DFT results

| Compound | Method | μe from full e–ph matrix elements [cm²/Vs] |
|---|---|---|
| LiNbO3-type zinc tin trioxide | full matrix elements in PBEsol, on HSE06's bands | 240 |